Simulation summary

formula; symmetry; theory; average vacancy-set energy [eV]
Y₂Zr₃Si₄ (yttrium zirconium silicide); P2₁/c, no. 14; r²SCAN; 2.25
α-Pt₂Si; -; r²SCAN; 1.18
Lu₂NiAg intermetallic; P4/mmm, no. 123; r²SCAN; 1.11
Mn₃FeGe₂ (manganese iron germanide); Ibam, no. 72; r²SCAN; 1.21